formula; system; functional; remark; result
amorphous phase of GeS2; reaction Ge-S + HF → Ge-F + H-S of one molecule with one Ge-S bond, at one 2.23 Å bond picked as typical, with the attacked Ge bonded to 4 S, and the leaving S to 2 Ge at an angle of 109° to the bond; r2SCAN+rVV10; "this method missed its lab check on reaction energies; a learned potential made the glass"; "Gibbs free energy of reaction at 25 °C with each gas at 1 bar 0.61 eV; Gibbs free energy of reaction at 400 °C with each gas at 1 bar 1.14 eV; Gibbs free energy of reaction at 900 °C with each gas at 1 bar 1.81 eV"
amorphous SiBCN with 8 at.% H (Si28B24N54C8H10 model); reaction B-C + H2O → B-OH + H-C of one molecule with one B-C bond, at one 1.61 Å bond picked as typical, with the attacked B bonded to 2 N and 1 C, and the leaving C to 1 B and 3 Si at angles of 102°, 110° and 132° to the bond; r2SCAN+rVV10; "this method missed its lab check on reaction energies; the glass is a bond-switching model; this glass's gap and easiest reactions may be those of defects"; "Gibbs free energy of reaction at 25 °C with each gas at 1 bar -0.45 eV; Gibbs free energy of reaction at 400 °C with each gas at 1 bar 0.20 eV; Gibbs free energy of reaction at 900 °C with each gas at 1 bar 1.03 eV"
amorphous SiOCN with 11 at.% H (Si40O40N18C10H14 model); reaction Si-O + H2O → Si-OH + H-O of one molecule with one Si-O bond, at one 1.62 Å bond picked as typical, with the attacked Si bonded to 3 O and 1 N, and the leaving O to 2 Si at an angle of 120° to the bond; r2SCAN+rVV10; "this method missed its lab check on reaction energies; the glass is a bond-switching model; the attacked bond doesn't fully break"; "Gibbs free energy of reaction at 25 °C with each gas at 1 bar 1.50 eV; Gibbs free energy of reaction at 400 °C with each gas at 1 bar 2.13 eV; Gibbs free energy of reaction at 900 °C with each gas at 1 bar 2.92 eV"
methyl-terminated OSG (SiCOH) with Me/Si = 1.0 (Si22C22O33H66 cell); reaction Si-CH3 + HF → Si-F + CH4 of one molecule with one Si-CH3 bond, at one 1.84 Å bond picked as typical, with the attacked Si bonded to 3 O and 1 C, and the leaving C to 3 H and 1 Si at angles of 110°, 111° and 113° to the bond; r2SCAN+rVV10; "this method missed its lab check on reaction energies; the glass is a bond-switching model"; "reaction free energy (25 °C, 1 bar of each gas, by-product in the gas phase) -1.53 eV; reaction free energy (400 °C, 1 bar of each gas, by-product in the gas phase) -1.49 eV; reaction free energy (900 °C, 1 bar of each gas, by-product in the gas phase) -1.40 eV"
amorphous phase of ZrO2; reaction Zr-O + NH3 → Zr-NH2 + H-O of one molecule with one Zr-O bond, at one 2.18 Å bond picked for a low product, with the attacked Zr bonded to 6 O, and the leaving O to 4 Zr at angles of 100°, 103° and 106° to the bond; r2SCAN+rVV10; "this method missed its lab check on reaction energies; a learned potential made the glass; other bonds change too; the search is unsure in glasses with a metal; the attacked bond doesn't fully break"; "Gibbs free energy of reaction at 25 °C with each gas at 1 bar 0.35 eV; Gibbs free energy of reaction at 400 °C with each gas at 1 bar 0.99 eV; Gibbs free energy of reaction at 900 °C with each gas at 1 bar 1.81 eV"
amorphous SiO2 with one OH group to six Si (modelled as Si36O75H6); reaction Si-O + NH3 → Si-NH2 + H-O of one molecule with one Si-O bond, at one 1.61 Å bond picked as typical, with the attacked Si bonded to 4 O, and the leaving O to 2 Si at an angle of 134° to the bond; r2SCAN+rVV10; "this method missed its lab check on reaction energies; the glass is a bond-switching model"; "Gibbs free energy of reaction at 25 °C with each gas at 1 bar 1.55 eV; Gibbs free energy of reaction at 400 °C with each gas at 1 bar 2.14 eV; Gibbs free energy of reaction at 900 °C with each gas at 1 bar 2.86 eV"
amorphous phase of La2Si2O7; reaction La-O + H2O → La-OH + H-O of one molecule with one La-O bond, at one 2.16 Å bond picked for a low transition state, with the attacked La bonded to 6 O, and the leaving O to 3 La at angles of 127° and 138° to the bond; r2SCAN+rVV10; "this method missed its lab check on reaction energies; a learned potential made the glass; other bonds change too; the search is unsure in glasses with a metal; the attacked bond doesn't fully break"; "Gibbs free energy of reaction at 25 °C with each gas at 1 bar -0.54 eV; Gibbs free energy of reaction at 400 °C with each gas at 1 bar 0.07 eV; Gibbs free energy of reaction at 900 °C with each gas at 1 bar 0.83 eV"
amorphous AlN; reaction Al-N + NH3 → Al-NH2 + H-N of one molecule with one Al-N bond, at one 1.86 Å bond picked for a low product, with the attacked Al bonded to 4 N, and the leaving N to 4 Al at angles of 94°, 101° and 139° to the bond; r2SCAN+rVV10; "this method missed its lab check on reaction energies; a learned potential made the glass; other bonds change too; the search is unsure in glasses with a metal; the attacked bond doesn't fully break; includes a lasting rearrangement of the glass"; "Gibbs free energy of reaction at 25 °C with each gas at 1 bar -0.13 eV; Gibbs free energy of reaction at 400 °C with each gas at 1 bar 0.56 eV; Gibbs free energy of reaction at 900 °C with each gas at 1 bar 1.43 eV"